Computed values

formula  symmetry  system  theory  remark  result
the aqueous oxidation of the Si-Sb bond of SiH2(OH)-SbH2 (a cluster model of antimony-doped silicon) by peracetic acid with HF  -  3 further explicit waters, etchant at 1 mol/L, its parts already together, one-step oxidation  LC-ωPBE-D3(BJ)/SMD//B3LYP-D4  this method missed its lab check  Gibbs free energy of association of the separated reactants into the reactant complex at 25 °C 15.9 kJ/mol; ΔG‡ relative to separated reactants for Si-O bond formation, Sb-O bond formation, Si-Sb bond breaking, O-O bond breaking and 5 H transfers, 25 °C 73.2 kJ/mol; Gibbs free energy of the product complex relative to the separated reactants at 25 °C -432.2 kJ/mol
additional Ni atom in BPSG containing three B and two P atoms for every 14 Si atoms  -  defect charge 0, ensemble average over cells  r2SCAN  not checked against measurements; the glass is a bond-switching model; an electronic state is unsure  migration barrier over 10 Å from the lowest-energy site 1.81 eV
HfF4(100)  -  top Hf atom (originally bonded to 6 F) carrying 1 dmae (the surface has 1 F fewer; dmae = 2-dimethylaminoethoxide), 1.52 nm² cell  r2SCAN+rVV10  -  Bader charge of the Hf atom 2.82 e; total net charge on the ligands (Bader) -0.42 e; Hf atom outward displacement 0.07 Å; shortest Hf–surface bond length 2.06 Å; number of remaining Hf–surface bonds 5
hydroxylated α-cristobalite SiO2(101) with 4.9 single silanols per nm²  -  reaction O-ZnCl* + Sb(SiMe3)3 → O-Zn(Sb(SiMe3)2)* + SiMe3Cl (ligand swap with a co-reactant; following O-H* + ZnCl2 → O-ZnCl* + HCl; the grafted Zn is bonded to one O and one OH of the surface), 1.63 nm² slab cell  r2SCAN+rVV10  not checked against measurements  binding energy before reaction (negative if bound) -1.53 eV; reaction energy after desorption of the gaseous product, relative to the separated reactants -0.61 eV; E_rxn at the most stable site found (separated products vs. separated reactants) -0.73 eV; ΔE_rxn from the separated reactants to the adsorbed products, prior to desorption -1.19 eV; E_des of the gaseous product 0.58 eV
a-InGaZnO (In:Ga:Zn = 1:3:2)  -  O atom (neighbours Ga at 1.85 Å (which has 4 O), Ga at 1.90 Å (3 O), In at 2.16 Å (5 O), Zn at 2.40 Å (5 O); 3.81 Å from the defect) at an O vacancy holding one H (charge 0; as H on metal; the missing O was bonded to 2 Ga and 1 Zn; nearest metals Ga at 2.0 Å, Zn at 2.0 Å, Ga at 2.1 Å, Ga at 3.4 Å and Zn at 3.9 Å)  HSE06 on r2SCAN geometries  not checked against measurements; a learned potential made the glass; this form is never the stable one in HSE06  contact hyperfine parameter for O-17 -60.6 MHz; ¹⁷O hyperfine tensor eigenvalue closest to zero -50.6 MHz; oxygen-17 principal hyperfine parameter A of intermediate magnitude -51.2 MHz; principal ¹⁷O HFCC (largest in magnitude) -79.9 MHz
AlH(CH3) adsorbed on Al/Rh-terminated RhAl(110) precovered with 7.9 CH3 per nm²  -  1.01 nm² cell  rev-vdW-DF2  the surface itself rearranges; the layer rearranges into a higher form than its reference, and a lower one may exist  total net Bader charge summed over the adsorbate atoms 0.87 e; ΔΦ (after minus before adsorption) -0.27 eV; highest harmonic vibrational frequency of the adsorbate 3009 1/cm
ZrCl4 + Si2Cl6 → Zr(SiCl3)Cl3 + SiCl4 (silylation, gas phase)  -  -  transition-state theory with Eckart tunneling on PW6B95-D3(BJ)//ωB97X-D3(BJ)  not checked against measurements  common logarithm of the high-pressure limiting rate coefficient in cm³ molecule⁻¹ s⁻¹ at 100 °C -37.5; common logarithm of the high-pressure limiting rate coefficient in cm³ molecule⁻¹ s⁻¹ at 200 °C -32.8; common logarithm of the high-pressure limiting rate coefficient in cm³ molecule⁻¹ s⁻¹ at 300 °C -29.7; common logarithm of the high-pressure limiting rate coefficient in cm³ molecule⁻¹ s⁻¹ at 400 °C -27.5
one Re atom on a free-standing octahedral (1T) PtSe2 monolayer missing one Se atom from the upper face and a nearest Se atom from the lower face  -  -  RPBE on r2SCAN+rVV10 geometries  the same calculation in r2SCAN+rVV10 missed its lab check; may not be converged  energy of the transition state for crossing the sheet, with the free atom as zero -3.56 eV
aqueous conversion of [WOCl(OH)3(H2O)]⁻ (distorted octahedral, doublet) to [WOCl(OH)3]⁻ (trigonal bipyramidal, doublet)  -  liquid water as the balancing species  r2SCAN-D4/SMD//B3LYP-D4 with no outer waters  not checked against measurements  standard-state Gibbs free energy change (25 °C) -9.6 kJ/mol
vertically stacked bilayer of ZrSSe over SnS2 (ZrSSe ordered Se-Zr-S from below) in AbC BcA stacking  -  sites labeled bottom to top, uppercase for anions and lowercase for cations, strained to the same lattice parameter  HSE06-D3(BJ) on r2SCAN+rVV10 geometries  not checked against measurements  potential step ΔV (upper minus lower vacuum) 88.5 mV
CrSi2  P6222  C40 structure, in shear on (11-21) along [1-100], other stresses relaxed  r2SCAN  -  E_strain at shear strain γ = 1.4% 1.3 meV atom⁻¹; E_strain at shear strain γ = 3.5% 8.3 meV atom⁻¹; E_strain at shear strain γ = 7% 32.4 meV atom⁻¹; E_strain at shear strain γ = 10.5% 70.9 meV atom⁻¹; E_strain at shear strain γ = 14% 121.0 meV atom⁻¹; E_strain at shear strain γ = 17.5% 179.3 meV atom⁻¹
amorphous In-Ga-Zn oxide (In:Ga:Zn = 3:2:1)  -  24 Ga atoms, defect-free, quenched sample 8  LAK on r2SCAN geometries  such values missed their lab check; a learned potential made the glass  site-averaged absolute value of C_Q for ⁷¹Ga (all Ga sites) 14.6 MHz; mean absolute value of C_Q (eQV_zz/h) for ⁷¹Ga in the 15 GaO4 units 15.9 MHz; mean absolute value of C_Q (eQV_zz/h) for ⁷¹Ga in the 9 GaO5 units 12.5 MHz